DFT results

When AuAgBa4O6 (space group Cmcm, orthorhombic) is calculated with r2SCAN, the longest distance from O to its first shell of neighbours is 2.119 Å.
When Sr2Ta2O7 (strontium pyrotantalate) (space group Cmc21, orthorhombic) (-1.5% uniaxial strain along [010]) is calculated with r2SCAN, the longest distance from O to its first shell of neighbours is 2.198 Å and the mean transverse strain is 0.197 %.
We ran HSE06+D3 on B2S2O9 (space group C2, monoclinic) (+1% biaxial strain in the (001) plane) and found that its longest distance from O to its first shell of neighbours is 1.513 Å and its strain normal to the (001) plane is -0.693 %.
When V4O9 (space group Pnma, orthorhombic) is calculated with r2SCAN, the longest distance from O to its first shell of neighbours is 2.014 Å.
When C20H17ClN2O4 (space group P1, triclinic) (at 4.5 GPa) is calculated with rVV10, the longest distance from O to its first shell of neighbours is 1.491 Å and the change in volume is -15.46 %.
When MoO3 (molybdic oxide) (space group Cmcm, orthorhombic) is calculated with r2SCAN+rVV10, the longest distance from O to its first shell of neighbours is 1.936 Å.
When C5H6N2O4 (space group P-1, triclinic) (+3% biaxial strain in the (010) plane) is calculated with HSE06+D3, the longest distance from O to its first shell of neighbours is 1.261 Å.
When In2CaSiO6 (space group Cc, monoclinic) (-1.2% biaxial strain in the (001) plane) is calculated with r2SCAN, the longest distance from O to its first shell of neighbours is 2.538 Å and the strain normal to the (001) plane is 0.894 %.
We ran r2SCAN+D3(BJ) on C3H6N10O3 (space group P1, triclinic) (at 6 GPa) (remark: doubtful) and found that its longest distance from O to its first shell of neighbours is 1.265 Å.
We ran r2SCAN+D3(BJ) on C8H12O4 (space group P-1, triclinic) (at 4 GPa) and found that its longest distance from O to its first shell of neighbours is 1.216 Å and its change in volume is -13.33 %.
We ran HSE06 on PtSeO4 (space group Cmcm, orthorhombic) (at 7.5 GPa) (remark: doubtful: two programs disagree under PBEsol) and found that its longest distance from O to its first shell of neighbours is 2.004 Å.
We ran PBEsol on NbSr4Sb3O14 (space group Cm, monoclinic) (-1% biaxial strain in the (001) plane) and found that its longest distance from O to its first shell of neighbours is 2.111 Å and its strain normal to the (001) plane is 0.666 %.
We ran r2SCAN on ZnLiKO2 (space group C2/m, monoclinic) (+2.4% uniaxial strain along [001]) and found that its longest distance from O to its first shell of neighbours is 2.117 Å and its mean transverse strain is -0.505 %.
When brownmillerite Fe2Sr2O5 (space group Pbcm, orthorhombic) (+0.8% uniaxial strain along [010]) is calculated with r2SCAN, the longest distance from O to its first shell of neighbours is 1.966 Å and the mean transverse strain is -0.223 %.
We ran r2SCAN on CuBa2O3 (space group Immm, orthorhombic) (+2.4% biaxial strain in the (001) plane) and found that its longest distance from O to its first shell of neighbours is 2.107 Å and its strain normal to the (001) plane is -1.708 %.
When pseudobrookite-type aluminium titanate (-2.4% biaxial strain in the (001) plane) is calculated with r2SCAN, the longest distance from O to its first shell of neighbours is 2.169 Å and the strain normal to the (001) plane is 2.151 %.